Computed values

SevenNet-l3i5 (machine-learned potential) predicts that LaBi<sub>2</sub> (Cmce) has an elastic Debye temperature θ<sub>D</sub> of 131.3 K.